{"formula": "Fe2Zn", "sg": "Cmcm, orthorhombic", "xc": "r2SCAN meta-GGA", "V/N [Å^3/atom]": 12.3}
{"formula": "Mg2Hg2Te3I2", "sg": "I-4m2, tetragonal", "xc": "r²SCAN+rVV10", "density ρ [g/cm^3]": 5.51, "energy above the lowest-energy combination of other phases [meV per atom]": 38, "cohesive energy [eV per atom]": 2.40}
{"formula": "ZnSiS3", "sg": "P4_2/mnm, tetragonal", "case": "start: r²SCAN", "xc": "G0W0 from r²SCAN", "G0W0-corrected r2SCAN minimum direct band gap [eV]": 5.18, "G₀W₀/r²SCAN gap difference Eg(direct) − Eg(fundamental) [eV]": 0.42}
{"formula": "RuIr2ZnGa2Ge2", "sg": "Pnna", "case": "(012) surface", "xc": "r2SCAN meta-GGA", "remark": "perhaps lowered by a distortion", "surface energy [J/m^2]": 1.73}
{"formula": "Al2S3", "sg": "I4_1/amd, tetragonal", "case": "temperature: 300", "xc": "Boltzmann equation in the hybrid HSE06", "directionally averaged HSE06 κL at room temperature [W/m-K]": 6.19, "lowest principal lattice thermal conductivity (LTC) at room temperature from an HSE06 phonon BTE calculation [W/m-K]": 6.11, "anisotropy factor κ_lat(max)/κ_lat(min) at room temperature from the BTE with the HSE06 hybrid functional": 1.02, "mean relative phonon linewidth at room temperature (HSE06) [%]": 1.5, "relative coherence contribution to the lattice thermal conductivity at room temperature (BTE, HSE06) [%]": 9.93}
{"formula": "Mg2CdAs2", "sg": "I4_1/acd, tetragonal", "case": "temperature: 300", "xc": "Boltzmann equation in PET-MAD, on a structure that the potential relaxed and DFT didn't", "relative coherence contribution to the lattice thermal conductivity at room temperature (BTE, machine-learned potential) [%]": 23.39, "four-phonon scattering fraction for heat-carrying phonons at room temperature (BTE, MLIP) [%]": 5.7, "phonon MFP at 50% of cumulative κL at room temperature from the Boltzmann transport equation with an MLIP [nm]": 60.3, "κ_lat (a axis, 300 K, MLIP-BTE) [W/m-K]": 1.15, "BTE-calculated LTC along the b axis at room temperature using a machine-learning force field (MLFF) [W/m-K]": 1.15, "c-axis lattice thermal conductivity at room temperature from the Boltzmann transport equation with a machine-learned potential [W/m-K]": 1.01}
{"formula": "RbGaSi7Te12", "sg": "P1", "xc": "DFT (PBEsol)", "formation enthalpy [eV per atom]": -0.12}
{"formula": "WMoN", "sg": "Pbcm, orthorhombic", "xc": "r2SCAN meta-GGA", "V/N [Å^3/atom]": 12.0}
{"formula": "uzonite (As4S5)", "case": "(10-1) slab", "xc": "r²SCAN+rVV10", "surface energy [J/m^2]": 0.14}
{"formula": "MgIn2Se2I2", "sg": "R-3m", "xc": "r²SCAN+rVV10", "magnetic moment per atom [μB per atom]": 0.00}
{"formula": "MoIr", "sg": "P-6m2", "xc": "r2SCAN meta-GGA", "G [GPa]": 162, "tensile modulus [GPa]": 417}
{"formula": "Ba2HfO4", "sg": "I4/mmm, tetragonal", "xc": "r2SCAN meta-GGA", "remark": "without LO-TO splitting", "highest phonon wavenumber at q = 0 (without LO–TO splitting) [cm-1]": 544}
{"formula": "LuHfNb3W3O20", "sg": "Cmm2, orthorhombic", "case": "carriers: holes", "xc": "HSE06 hybrid DFT", "remark": "or more", "HSE06 hole effective mass along the heaviest direction [mₑ]": 50}
{"formula": "TiO2", "sg": "Pmmn", "xc": "B3LYP", "formation enthalpy [eV per atom]": -3.31, "experiment": "TiO2 (phase not stated): formation enthalpy = -939.7 kJ/mol (298.15 K)"}
{"formula": "WTe2", "sg": "P63/mmc", "case": "temperature: 600, bands: hse06, carriers: holes, doping: 19", "xc": "phonons at Γ and the response to a field (r²SCAN+rVV10)", "static relative permittivity supplied to AMSET": 15.1, "effective polar optical phonon energy ħω_po [meV]": 27}
{"formula": "Li6CaBiSb2", "sg": "Immm, orthorhombic", "case": "non-spin-polarized", "xc": "r2SCAN meta-GGA", "G [GPa]": 20.8, "tensile modulus [GPa]": 50.6}